Simulation summary

[DFT-PBE] Pt3ZnO4 (space group Pm-3n): density of states within about 0.4 eV of the Fermi level = 0.259 states/eV per atom